Sn₄Zn₂Se₅Te [P3m1] / HSE06 / computed band-gap energy 0.63 eV
Nb₂GaCl₆ [C2/m] / rev-vdW-DF2 (remark: doubtful: a missing or small moment may come from starting with too little spin, or none) / computed band-gap energy 0.00 eV
CsVSb [P4/nmm] / PBEsol / computed band-gap energy 0.00 eV
In₅AlP₂As₄ [P4mm], +1% axial strain in the [110] direction / r²SCAN / computed band-gap energy 0.00 eV
Al₄GeSb₂Se [I-42m] / PBEsol / computed band-gap energy 0.67 eV
Ti2CoIrGe2 [Pmc21] / HSE06 / computed band-gap energy 0.00 eV
CsVAs₂O₇ [C2], +1.5% (010) biaxial strain / CAM-B3LYP / computed band-gap energy 6.84 eV
Ti₇W₆ [R-3m] / PBEsol / computed band-gap energy 0.00 eV
AgH₂OCl [Pmma] / r²SCAN / computed band-gap energy 2.02 eV
SrCaTi₄O₁₀ [P1], -3% (100) biaxial strain, out-of-plane dimension fixed / PBEsol / computed band-gap energy 2.83 eV
Cr₃C₂ (trichromium dicarbide) [P4/mbm], +1.5% (110) biaxial strain / LDA / computed band-gap energy 0.00 eV; vs experiment: unstrained Cr3C2 (Pnma): band gap 0 eV (metallic, no gap)
MgSnSTe [P4/mmm], at 2 GPa / revTPSS / computed band-gap energy 0.00 eV
SiO₂ (silicon(IV) oxide) [P6₂22] / GW (G0W0 from PBE) / computed band-gap energy 8.71 eV; vs experiment: SiO2 (phase not stated): band gap 9.0 eV (300 K)
In₃Al₂Sb₃As₂ [Cm], -1% (001) biaxial strain / PBEsol (remark: doubtful: the gap is so narrow that the bands may be crossed or inverted) / computed band-gap energy 0.09 eV
In₂CuO₄ [I4/mmm] / PBEsol / computed band-gap energy 0.00 eV
PbMg2Zn2SeTe4 [Cm], on the lattice of HgMg2Zn2SeTe4 / HSE06 / computed band-gap energy 1.45 eV
AlGa3AsSb3 [P3m1], +1% biaxial strain in the (0001) plane / r²SCAN / computed band-gap energy 0.00 eV
KTaO₃ (potassium metatantalate) [R-3] / HSE06 / computed band-gap energy 6.12 eV; vs experiment: KTaO3 (perovskite, Pm-3m): band gap 3.5 eV
Zn₆NSbBi₂ [Fm-3m] / PBEsol / computed band-gap energy 0.00 eV
BaLi4Sb2 [R-3m] / HSEsol / computed band-gap energy 0.97 eV
SrB₂MnO₆ [R-3], 120° spiral magnetic order / HSE06 / computed band-gap energy 3.86 eV
C₃H₅As₃O₈ [Cmc2₁] / GW (G0W0 from r²SCAN) / computed band-gap energy 4.34 eV
TaV3Pd4 [Fmm2] / PBEsol / computed band-gap energy 0.00 eV
SrTi₃O₇ [P2₁/m], -2% axial strain in the [100] direction / GW (G0W0 from HSE06) / computed band-gap energy 4.69 eV